formula & symmetry & case & theory & remark & result \\
\hline
ferroelectric LN & R3c & substitutional vanadium on the Nb site & r2SCAN & - & N_unpaired (q = +4) 0.0; N_unpaired (q = +3) 1; N_unpaired (q = +2) 0.0; N_unpaired (q = 0) 0.0; N_unpaired (q = -1) 1; N_unpaired (q = -2) 2 \\
tetragonal hafnium orthosilicate & I4_1/amd & La–H complex (La_Hf–H_i), ground-state configuration in each charge state & HSEsol & the supercell may bias an open shell's anisotropy; not checked against measurements & lowest principal value of the defect elastic dipole, q = +1, Fermi energy at the valence-band maximum (expansion positive) 22.7 eV; elastic dipole P_mid (intermediate eigenvalue, positive for outward expansion of the crystal), charge +1, E_F = VBM 28.7 eV; largest eigenvalue of the defect force-dipole tensor at charge +1, with the Fermi level at the valence band edge (positive when the defect expands the lattice) 32.9 eV \\
amorphous InGaZnO4 (cooled at 270 K/ps) & - & Zn atom (bonded to 5 O; 2.90 Å from the defect) at interstitial H (charge +1; as a hydroxyl; nearest metals Zn at 2.6 Å, In at 2.6 Å, In at 2.7 Å, Zn at 2.9 Å and Ga at 3.2 Å) & r2SCAN & not checked against measurements; a learned potential made the glass; includes a lasting rearrangement of the glass; without the cell's charged background, about 0.2 eV higher per unit of positive charge; with the core hole its sign may differ & initial-state Zn 1s core-level binding energy shift relative to the Zn average in the defect-free film -0.03 eV; ΔE_B(Zn 1s, initial state) with respect to the same site in the defect-free cell 0.10 eV \\
tetragonal zirconium orthosilicate & I4_1/amd & vacancy–vacancy complex (v_O–v_O), charge +1, spin 1/2, about C2v symmetry, nucleus: Zr with 6 O at 2.11 to 2.23 Å, 2.95 Å from the atom with the most spin & HSE06 & not checked against measurements & ⁹¹Zr quadrupole coupling constant C_Q -39.9 MHz; asymmetry parameter of the electric-field-gradient (EFG) tensor 0.82 \\
the reaction Ni(CO)4* → Ni(CO)3* + CO* on Ni/Si-terminated NiSi(111) precovered with 7.8 Ni per nm² & - & 1.16 nm² cell & rev-vdW-DF2 & this method missed its lab check on clean surfaces' barriers; the saddle is mainly another motion than the bond's breaking; the clean surface's value is doubtful & difference in gas-referenced transition-state energy between the covered and clean surfaces (covered − clean) -1.64 eV \\
amorphous oxide with a metal composition of In:Ga:Zn = 3:2:1 & - & O atom (bonded to 3 In and 1 Zn; 3.62 Å from the defect) at an O vacancy (charge +2; the missing O was bonded to 1 In, 1 Ga and 1 Zn; nearest metals In at 2.2 Å, Ga at 2.5 Å, Zn at 2.7 Å, Zn at 2.7 Å and In at 3.5 Å) & r2SCAN & not checked against measurements; a learned potential made the glass; without the cell's charged background, about 0.2 eV higher per unit of positive charge; with the core hole its sign may differ & initial-state O 1s core-level binding energy shift relative to the O average in the defect-free film -0.16 eV; ΔE_B(O 1s, initial state) with respect to the same site in the defect-free cell 0.02 eV \\
m-hafnium dioxide & - & substitutional Cr on the Hf site (Cr_Hf), orientation-averaged, defect charge -1, spin moment 3 μ_B, concentration 1·10²⁰ cm⁻³, neglecting scattering by free electrons and holes & PBEsol (partly with r²SCAN force constants) + T-matrix and Boltzmann transport & the same calculation in r2SCAN missed its lab check on dopants that give free carriers; the defect's scattering is probably a little low; leaves out scattering by the defect's spin or reorientation; the host's anharmonic force constants fit less well than usual & decrease in the lattice contribution to the thermal conductivity at 300 K 9.9 %; extra thermal resistivity at T = 300 K 8.4 m K/kW \\
H-terminated Si(110) (one H per top-layer Si atom) & - & surface Si atom (bonded to 2 H and 2 Si; 0.2 Å above the adsorbate-free surface's top heavy atom) beside reacted ClF3 (split into Cl (on Si) and 3 × F (on Si)), at a coverage of 0.80/nm² & HSE06 ΔSCF on r²SCAN+rVV10 geometries & other products may be lower & BE(Si 2p3/2) relative to E_vac of the surface prior to adsorption (single-line experimental calibration) 104.17 eV; XPS chemical shift of Si 2p3/2 from the substrate component 0.21 eV \\